DFT results

## amorphous InGaZnO$_{4}$ generated with a cooling rate of 3 K/ps, O atom (bonded to 1 In, 1 Ga and 1 Zn; 3.31 Å from the defect) at an O vacancy (charge 0; the missing O was bonded to 2 In, 1 Ga and 1 Zn; nearest metals Zn at 1.5 Å, In at 1.9 Å, Ga at 2.1 Å, In at 3.0 Å and Ga at 3.6 Å)
HSE06 on r2SCAN geometries results
remark: such values missed their lab check; a learned potential made the glass; includes a lasting rearrangement of the glass
quadrupole coupling C_Q of ¹⁷O: 4.69 MHz